First-principles data

Formula; Space group; Functional; Remark; E_f [eV per atom]
triclinic ordered GeSe0.5S1.5; P1, no. 1; r²SCAN; doubtful: it includes the strain energy of another functional's geometry; -0.39